DFT results

[r²SCAN+rVV10] PtSn2V2Se10 in Cm, sheet, 1 layer (remark: not the ground state): work function = 5.91 eV
[HSE06] Ni2AgSn, film with its surfaces parallel to the (100) planes, t_film ≈ 9 Å, surface ∥ parent {0001}_hex, Bi replacing the outermost Sn: density of states within about 0.2 eV of the Fermi level = 0.294 states/eV per atom
[MACE-MPA-0 (machine-learned potential)] CsCrP2S7 in C2, substitutional chlorine on the sulfur site (site 1 of 4), 1 in every 28 substituted: substitution energy = -0.01 eV
[r2SCAN] In5NP2As2 in Cm, neutral indium vacancy (site 3 of 5), simulation box of 30 atoms: net spin moment of the cell = 0.926 μB, largest spin moment on one atom = 0.099 μB
[WC] ordered Cu2Te0.5Se2.5 in Pmmn, substitutional antimony on the selenium site (next to 4 Cu), 1 in every 20 substituted (remark: doubtful: it includes the strain energy of another functional's geometry): substitution energy = 0.94 eV
[PBEsol] Mo2AsS2 (010) surface in P21/m, 9.5-Å-thick slab: density of states within about 0.2 eV of the Fermi level = 0.450 states/eV per atom
[r2SCAN] AgCuSb in P4/nmm: lattice constant a = 4.222 Å, lattice constant c = 6.335 Å
[r2SCAN] NaLi2AsO4 in Pmn21, substitutional platinum on the lithium site, doped with 25% platinum (remark: doubtful): net spin moment of the cell = 0.200 μB, largest spin moment on one atom = 0.104 μB
[SOGGA] Mg6YTi in P4/mmm, neutral yttrium on the magnesium site (site 2 of 2), simulation box of 32 atoms: density of states within about 0.4 eV of the Fermi level = 0.857 states/eV per atom, spin polarisation near the Fermi level = 3.51 %, net spin moment of the cell = 6.98 μB, largest spin moment on one atom = 1.043 μB
[PBEsol] MgPb7S8 in C2/m: hole mass (harmonic mean over directions) = 0.280 m_e
[r2SCAN] Cs2CoSeSF in P3m1 (remark: doubtful: a label or description may not fit the structure that was computed): mean electron mass = 0.92 m_e
[PBEsol] Ca2IrO4 in Cmmm, neutral calcium vacancy, simulation box of 28 atoms: density of states within about 0.4 eV of the Fermi level = 0.506 states/eV per atom